Crystal & Space group & System & Theory & Remark & Result \\
\hline
Ag6TaNbS8 & P-4m2 & neutral Ag vacancy (site 3 of 3), 32-atom cell & r2SCAN & - & mean radial shift ⟨Δr⟩ of the defect's first neighbours (negative if inward) -0.086 Å; largest displacement of a host atom 0.087 Å \\
BaAg2Sb2 & Cmme & Ca substituting for Ba, 1 in 6 & r2SCAN+SOC & - & density of states N(E) averaged over approximately E$_{F}$ ± 0.4 eV 0.276 states/eV per atom \\
Zn8Se3Te5 & P3m1 & Sb substituting for Te (site 5 of 5), 1 in 15 & LDA & doubtful & net magnetic moment of the simulation cell (spin only) 0.000 Bohr magnetons; maximum spin magnetic moment on a single atom 0.000 Bohr magnetons \\
Au$_{3}$Ag$_{2}$Zn$_{2}$ & C2/m, No. 12 & Al-for-Zn substitution (AlZn), 1 in 8 & PBEsol & - & density of states N(E) averaged over approximately E$_{F}$ ± 0.4 eV 0.251 states/eV per atom \\
V$_{2}$Mo$_{5}$ (001) surface & C2/m, No. 12 & 20.4 Å film & r2SCAN+rVV10+SOC & - & density of states N(E) averaged over approximately E$_{F}$ ± 0.2 eV 0.605 states/eV per atom \\
TaAuAl & P4/nmm & - & r2SCAN+SOC & - & formation energy per atom -0.27 eV/atom \\
Rb$_{2}$PdF$_{6}$ (111) surface & Fm$\bar{3}$m, No. 225 & 19.8 Å film & PET-MAD-S 1.6 (machine-learned potential) & - & specific surface energy 0.14 J/m2 \\
GeSi$_{11}$ & R3, No. 146 & N-for-Ge substitution (NGe), 1 in 4 & PBEsol & doubtful & net magnetic moment of the simulation cell (spin only) 0.126 Bohr magnetons; maximum spin magnetic moment on a single atom 0.007 Bohr magnetons \\
Hf2Ge & I4/mcm & Sc substituting for Hf, 1 in 16 & SevenNet-0 (machine-learned potential) & - & ΔE$_{sub}$ 0.03 eV \\
In5Ga2P5As2 & Cm & neutral Ga-on-In antisite (site 3 of 5), 42-atom cell & r2SCAN & - & mean radial shift ⟨Δr⟩ of the defect's first neighbours (negative if inward) -0.141 Å; largest displacement of a host atom 0.147 Å \\
Ti$_{3}$In$_{2}$Se$_{6}$ (010) surface & C2/m, No. 12 & 10.6 Å film & r2SCAN & - & average nearest-neighbor distance ⟨d$_{NN}$⟩ 2.579 Å; z$_{max}$ − z$_{min}$ of the slab's atomic positions 9.617 Å; minimum distance between any two atoms 2.389 Å \\
SnPt$_{7}$Al$_{4}$ & Cm, No. 8 & middle pair & HISS & doubtful: it includes the strain energy of another functional's geometry & binding energy E$_{b}$ of the defect pair (negative for attraction) 0.479 eV \\
CaMg$_{5}$P$_{4}$ (11$\bar{2}$0) surface & P$\bar{3}$m1, No. 164 & 8.4 Å film & HSE12s & - & calculated E$_{g}$ 1.91 eV \\
Y$_{3}$ZnGa$_{2}$ & - & (110) slab, about 10 Å thick, with Sn for the outermost Ga & SG4 & - & WF 3.75 eV \\
nickel diselenide (NiSe$_{2}$) & P$\bar{3}$m1, No. 164 & freestanding sheet, 5 layers & optB86b-vdW & - & WF 5.28 eV \\
Zr$_{2}$ZnC (001) surface & Cmcm, No. 63 & 9.1 Å film & r2SCAN & - & calculated E$_{g}$ 0.00 eV \\
wolframite-type magnesium molybdate (110) surface & P2/c, No. 13 & 3.6 Å film & SevenNet-l3i5 (machine-learned potential) & - & specific surface energy 0.46 J/m2 \\
LiScI$_{4}$ & C2/m, No. 12 & freestanding sheet, 1 layer & rVV10 & - & formation energy per atom -1.50 eV/atom \\
AuAl & P$\bar{6}$m2, No. 187 & In-for-Al substitution (InAl), 3.7% In & HSE12s & - & density of states N(E) averaged over approximately E$_{F}$ ± 0.4 eV 0.262 states/eV per atom \\
GeHfO$_{3}$ (11$\bar{2}$0) surface & R3m, No. 160 & 8.6 Å film & EV93 & - & CBM depth below vacuum 2.52 eV \\
Sn$_{2}$TeSe$_{6}$ & - & neutral antisite Se on the Sn sublattice (SeSn) in a sheet, 27-atom cell & PBEsol & - & E$_{vac}$ − E$_{VBM}$ 5.59 eV \\
sodium tetrathiotantalate (Na$_{3}$TaS$_{4}$) & I$\bar{4}$2m, No. 121 & Mg-for-Na substitution (MgNa) (site 1 of 2), 1 in 15 & HSE06 & - & calculated largest energy gap near the Fermi level 3.202 eV; net magnetic moment of the simulation cell (spin only) 1 Bohr magnetons; maximum spin magnetic moment on a single atom 0.165 Bohr magnetons \\
Pd$_{8}$In (110) surface & I4/mmm, No. 139 & 17.6 Å film & HSE06 & doubtful: it includes the strain energy of another functional's geometry & specific surface energy 1.44 J/m2 \\
tungsten diphosphide (WP$_{2}$) & C2/m, No. 12 & - & r2SCAN & - & formation energy per atom -0.39 eV/atom \\
Pd$_{3}$Pt$_{2}$NiGe$_{3}$ & Pm, No. 6 & Si-for-Pt substitution (SiPt) (4-fold site), 1 in 8 & r2SCAN & doubtful: the result may have an error that comes from the set-up or the analysis & average bond length at the dopant site (4 nearest neighbors) 2.478 Å \\
Y$_{3}$CuAl$_{3}$ & P$\bar{1}$, No. 2 & neutral antisite Cu on the Al sublattice (CuAl) (next to 3 Cu), 28-atom cell, from the pure elements & HSE06 & doubtful: it includes the strain energy of another functional's geometry & formation energy E$_{f}$ 0.85 eV \\
PbBiO2F & P21/m & In substituting for Pb, 1 in 6 & PBEsol & - & unit-cell parameter a 6.549 Å; unit-cell edge length b 3.844 Å; unit cell dimension c 7.632 Å; average bond length at the dopant site (4 nearest neighbors) 2.217 Å; relative change in volume per atom -0.649 % \\
CsCr$_{5}$S$_{8}$ & C2/m, No. 12 & neutral interstitial He atom (He$_{\mathrm{i}}$), 28-atom cell & PBEsol+DMFT & not the ground state & largest long-lived d-shell local moment in the paramagnetic state 3.084 Bohr magnetons; highest instantaneous on-site magnetic moment of the d electrons 3.302 Bohr magnetons \\
Y$_{2}$ZrAs$_{3}$ (110) surface & I4/mmm, No. 139 & 5.6 Å film & PBEsol & - & density of states N(E) averaged over approximately E$_{F}$ ± 0.2 eV 0.298 states/eV per atom \\
Mg$_{2}$Zn$_{3}$S$_{4}$Te & R3m, No. 160 & - & PBEsol & - & formation energy per atom -0.87 eV/atom \\
PbSnSSe & P21/m & (010) surface, 6.3 Å film & HSE06 & - & calculated E$_{g}$ 1.02 eV \\
Sc4Pd2AgGa & R-3m & - & LDA & - & density of states N(E) averaged over approximately E$_{F}$ ± 0.4 eV 0.796 states/eV per atom \\